First-principles data

formula; space group; system; method; result
PdBiTe; P2_13; -; DFT-HSE06; DOS within ~0.4 eV of EF 0.375 states/eV per atom
chalcopyrite MgSiP2; I-42d; Ir substituting for Mg, 1 in 10; DFT-PBEsol; substitution energy 1.91 eV